DFT results

[DD-PBE0 on HSE06 geometries] alpha-aluminium oxide, interstitial hydrogen atom paired with substitutional fluorine on the oxygen site, charge -1, spin 1/2, about C1 symmetry, nucleus: Al with 6 O at 1.79 to 2.00 Å, 3.22 Å from the atom with the most spin (remark: this charge is never the stable one): ²⁷Al quadrupolar coupling constant = -6.58 MHz, net spin within the atom's Voronoi cell = 0.009 electrons
[PBEsol on HSE06 geometries] wurtzite AlN (P63mc), interstitial H, charge 0, spin 1/2, about C3v symmetry, nucleus: Al with 4 N at 1.89 to 1.92 Å and 1 H at 1.97 Å, 1.97 Å from the atom with the most spin, mean of 3 alike (remark: this charge is never the stable one): ²⁷Al quadrupolar coupling constant = 2.61 MHz, net spin within the atom's Voronoi cell = 0.009 electrons